{"formula": "Au3InSn3", "sg": "R-3", "xc": "DFT-r2SCAN", "average volume per atom [Å³ per atom]": 25.0}
{"formula": "TiNi₉Al₂", "sg": "P4/mmm, #123", "xc": "DFT-r2SCAN", "optical dielectric constant (real part, 633 nm)": -12, "ε_2 at 633 nm": 33}